First-principles data

ErBiO3 (Ibca) by r2SCAN+rVV10 (remark: 4f moments left out) → net magnetization 0.00 μB/atom
Ba3Ag4As4 (Immm) by r2SCAN → compression modulus 57 GPa
LaCuO3 (R-3c) by r2SCAN → formation enthalpy -2.27 eV atom⁻¹
orthorhombic ZnGeN2 (Pna21) by derived from HSE06, and from the study of doping limits (r2SCAN, against HSE06's band edges) → width of the Fermi-level window between the doping limits 2.03 eV
Zr6Co2N (C2/m), (001) surface by r2SCAN → work function φ 2.96 eV
Ga3Mo(NO2)4(NO3)16 (P1) by r2SCAN+rVV10 → compression modulus 15 GPa
AgFeS2 (I-42d) by r2SCAN → net magnetization 0.00 μB/atom
Ru2B3 (P63/mmc), (11-28) surface by LDA → work function φ 4.88 eV
Ta3Al (Cmcm) by LDA → rigidity modulus 79 GPa, Young's modulus of elasticity 210 GPa
Sc2AsTe (R-3m) by r2SCAN+rVV10 → density 5.36 g/cm³, energy above the lowest-energy combination of other phases 38 meV atom⁻¹, cohesive energy of the solid 5.03 eV atom⁻¹, DOS at E_F 0.46 per eV per atom
FeCo2B (Pnma), dilute Ga impurity by r2SCAN → ΔH_sol(Ga) 0.21 eV, heat of solution of gallium at its solubility limit 0.83 eV, change in supercell volume due to one Ga atom 1.5 Å³
2H-Ag, (0001) surface by RPA, on RPBE's structures → ΔE_ads of CO at the RPA level 0.04 eV
Zr4GaC3 (P63/mmc) by PBEsol → density 6.65 g/cm³, energy above the lowest-energy combination of other phases -1 meV atom⁻¹, DOS at E_F 0.20 per eV per atom
HoCuAl (P-62m) by r2SCAN → compression modulus 92 GPa
TiNb7 (I4/mmm), (114) surface by LDA → work function φ 4.77 eV
Ba2GeP2 (P21/c) by r2SCAN → shallow-donor binding energy in the hydrogenic effective-mass approximation 30.5 meV, hydrogenic donor radius 13.7 Å, static relative permittivity ε_r screening a point charge 17.0
Nb2O5 (C2/m) by HSE06 → calculated energy band gap 4.14 eV; vs experiment: Nb2O5 (amorphous): band gap = 3.4 eV
Cs2MgF4 (I4/mmm), (001) surface by r2SCAN → surface formation energy 0.10 J m-2
BaSn2P2 (R-3m) by HSE06 → calculated energy band gap 0.22 eV
SrCa4O5 (R-3m), (10-110) surface, on: cation by r2SCAN (remark: with the H2O and NH3 split) → E_ads(H2O) − E_ads(NH3) on a metal or metalloid ion -0.93 eV
GdY3Fe4O12 (Pm) by HSE06 (remark: the magnetic order is undecided) → net magnetization 0.35 μB/atom
Mg3Ni2Ga9 (Immm) by r2SCAN+rVV10 → density 6.10 g/cm³, energy above the lowest-energy combination of other phases 53 meV atom⁻¹, cohesive energy of the solid 3.24 eV atom⁻¹, DOS at E_F 0.23 per eV per atom
La2SnSb (Cmcm) by r2SCAN → compression modulus 55 GPa
V6PdGa (Pm-3), (201) surface by r2SCAN → work function φ 4.28 eV